## As2Se3 (C2/m, #12), germanium-for-selenium substitution (GeSe), at the 4i position with 3 As nearest neighbours, average bond length 2.64 Å, with elemental reservoirs
r2SCAN+rVV10 with HSE06 band edges results
remark: a lower state may be missing; not checked against measurements
E_form (E_F at midgap): 1.30 eV
most stable charge state with the Fermi level at midgap: -2 e

## 4H-SiC, titanium-for-silicon substitution (TiSi), at the 2a Wyckoff position, CN = 4 (C), d_avg = 1.88 Å, Δμ_i = 0 for all exchanged species, referenced to the pure elements
rev-vdW-DF2 with HSE06 band edges results
remark: not checked against measurements
E_form (E_F at midgap): 1.14 eV
most stable charge state with the Fermi level at midgap: 0.00 e

## bixbyite In2O3 (Ia-3, #206), germanium-for-indium substitution (GeIn), at the 8a Wyckoff position, CN = 6 (O), d_avg = 2.18 Å, Δμ_i = 0 for all exchanged species, referenced to the pure elements
r2SCAN with HSE06 band edges results
remark: not checked against measurements
E_form (E_F at midgap): -0.71 eV
most stable charge state with the Fermi level at midgap: 1 e

## alpha-Sb2Te3, boron-for-tellurium substitution (BTe), 6c site, 3 antimony neighbours, average distance 3.00 Å, chemical potentials fixed at the pure-element values
HSE results
remark: an unsure finite-size correction; not checked against measurements
E_form (E_F at midgap): 2.96 eV
most stable charge state with the Fermi level at midgap: -2 e
defect formation energy of the -1 charge state for E_F at the valence band edge: 3.18 eV
defect formation energy of the -2 charge state for E_F at the valence band edge: 3.39 eV
defect formation energy of the -3 charge state for E_F at the valence band edge: 3.71 eV

## anosovite-type Ta3N5, sulfur-for-nitrogen substitution (SN), occupying 8f with 3 Ta neighbours averaging 2.01 Å, pure elements as chemical-potential references
r2SCAN with HSE06 band edges results
remark: not converged with the cell's size; not checked against measurements
E_form (E_F at midgap): 0.70 eV
most stable charge state with the Fermi level at midgap: 1 e

## B-Ta2O5 (C2/c), Si on O's site, on the 4e site with 2 Ta neighbours at a mean 1.91 Å, with the pure elements as reservoirs
HSE results
remark: a lower state may be missing; an unsure finite-size correction; not checked against measurements
E_form (E_F at midgap): -2.15 eV
most stable charge state with the Fermi level at midgap: 6 e
defect formation energy of the +6 charge state for E_F at the valence band edge: -16.43 eV

## alpha-TeO2 (P41212), Zn on Te's site, with the pure elements as reservoirs
rev-vdW-DF2 with HSE06 band edges results
remark: not checked against measurements
E_form (E_F at midgap): -0.09 eV
most stable charge state with the Fermi level at midgap: -2 e

## alpha-Ga2O3, gold-for-gallium substitution (AuGa), chemical potentials referenced to the elemental phases
rev-vdW-DF2 with HSE06 band edges results
remark: not checked against measurements
E_form (E_F at midgap): 6.53 eV
most stable charge state with the Fermi level at midgap: 1 e

## zinc-blende GeSi (F-43m), Ni on Ge's site, with the pure elements as reservoirs
r2SCAN with HSE06 band edges results
remark: not checked against measurements
E_form (E_F at midgap): 1.45 eV
most stable charge state with the Fermi level at midgap: -1 e

## α-As2Te3 (C2/m, #12), magnesium interstitial (Mg(i)), chemical potentials referenced to the elemental phases
r2SCAN+rVV10 with HSE06 band edges results
remark: a lower state may be missing; not checked against measurements
E_form (E_F at midgap): -0.98 eV
most stable charge state with the Fermi level at midgap: 2 e

## tetragonal BaTiO3 (P4mm), interstitial F, with the pure elements as reservoirs
HSE results
remark: the perfect host is probably unstable at 0 K; a lower state may be missing; not checked against measurements
E_form (E_F at midgap): -0.61 eV
most stable charge state with the Fermi level at midgap: 1 e
defect formation energy of the +1 charge state for E_F at the valence band edge: -2.29 eV
defect formation energy of the -1 charge state for E_F at the valence band edge: 2.35 eV

## anatase (TiO2), scandium-for-titanium substitution (ScTi), chemical potentials referenced to the elemental phases
r2SCAN with HSE06 band edges results
remark: not checked against measurements
E_form (E_F at midgap): 0.65 eV
most stable charge state with the Fermi level at midgap: -1 e

## tausonite (SrTiO3), phosphorus interstitial (P(i)), chemical potentials referenced to the elemental phases
HSE results
remark: a lower state may be missing; an unsure finite-size correction; not checked against measurements
E_form (E_F at midgap): -1.27 eV
most stable charge state with the Fermi level at midgap: 5 e
defect formation energy of the +5 charge state for E_F at the valence band edge: -9.60 eV

## wurtzite AlN (P63mc), H on N's site, with the pure elements as reservoirs
r2SCAN with HSE06 band edges results
remark: not checked against measurements
E_form (E_F at midgap): 5.34 eV
most stable charge state with the Fermi level at midgap: 2 e

## InAl7N8 (Cm, #8), arsenic interstitial (As(i)), ordered alloy, elemental reference states for all atomic chemical potentials
HSE results
remark: a lower state may be missing; not checked against measurements
E_form (E_F at midgap): 7.32 eV
most stable charge state with the Fermi level at midgap: 0.00 e
defect formation energy of the +3 charge state for E_F at the valence band edge: 2.07 eV
defect formation energy of the +1 charge state for E_F at the valence band edge: 5.23 eV
defect formation energy of the 0 charge state for E_F at the valence band edge: 7.32 eV

## β-Si3N4 (P63/m), Mn on Si's site, with the pure elements as reservoirs
HSE results
remark: a hybrid suits this metal reservoir poorly; not checked against measurements
E_form (E_F at midgap): 2.68 eV
most stable charge state with the Fermi level at midgap: -1 e
defect formation energy of the +1 charge state for E_F at the valence band edge: 3.45 eV
defect formation energy of the 0 charge state for E_F at the valence band edge: 4.07 eV
defect formation energy of the -1 charge state for E_F at the valence band edge: 5.57 eV
defect formation energy of the -2 charge state for E_F at the valence band edge: 8.45 eV

## zircon-type HfSiO4, antimony-for-hafnium substitution (SbHf), chemical potentials referenced to the elemental phases
r2SCAN with HSE06 band edges results
remark: not checked against measurements
E_form (E_F at midgap): 8.77 eV
most stable charge state with the Fermi level at midgap: -1 e

## zinc-blende GaP (F-43m), interstitial Al, with the pure elements as reservoirs
rev-vdW-DF2 with HSE06 band edges results
remark: a lower state may be missing; the guest may have taken a host atom's site; not checked against measurements
E_form (E_F at midgap): 2.69 eV
most stable charge state with the Fermi level at midgap: 1 e

## cubic Dy2O3, zirconium-for-dysprosium substitution (ZrDy), at the 8a Wyckoff position, CN = 6 (O), d_avg = 2.28 Å, Δμ_i = 0 for all exchanged species, referenced to the pure elements
rev-vdW-DF2 with HSE06 band edges results
remark: the guest's 4f shell is frozen; not checked against measurements
E_form (E_F at midgap): -0.74 eV
most stable charge state with the Fermi level at midgap: 1 e

## diamond cubic Si (Fd-3m, #227), substitutional aluminum (AlSi), chemical potentials referenced to the elemental phases
HSE results
remark: not checked against measurements
E_form (E_F at midgap): 0.82 eV
most stable charge state with the Fermi level at midgap: -1 e
defect formation energy of the 0 charge state for E_F at the valence band edge: 1.19 eV
defect formation energy of the -1 charge state for E_F at the valence band edge: 1.39 eV

## α-GeSe (Pnma), Ti on Ge's site, with the pure elements as reservoirs
r2SCAN+rVV10 with HSE06 band edges results
remark: not checked against measurements
E_form (E_F at midgap): -0.95 eV
most stable charge state with the Fermi level at midgap: 0.00 e

## HfZrO4 (Cmmm, #65), fluorine interstitial (F(i)), chemical potentials referenced to the elemental phases
r2SCAN with HSE06 band edges results
remark: a lower state may be missing; not checked against measurements
E_form (E_F at midgap): -1.33 eV
most stable charge state with the Fermi level at midgap: -1 e

## 2H-MoS2, calcium-for-molybdenum substitution (CaMo), chemical potentials referenced to the elemental phases
r2SCAN+rVV10 with HSE06 band edges results
remark: not checked against measurements
E_form (E_F at midgap): 2.45 eV
most stable charge state with the Fermi level at midgap: -1 e

## In3AlAs4 (P-43m), interstitial Mo, an ordered alloy, with the pure elements as reservoirs
r2SCAN+rVV10 with HSE06 band edges results
remark: a lower state may be missing; not checked against measurements
E_form (E_F at midgap): 3.36 eV
most stable charge state with the Fermi level at midgap: 2 e